First-principles data

When ordered Sn0.5Ge0.5TiO3 [Pm] is calculated with DFT-HSE06 (remark: doubtful: it includes the strain energy of another functional's geometry), the energy of mixing from SnTiO3 and GeTiO3 in the P21/m structure is 5.170 meV/atom.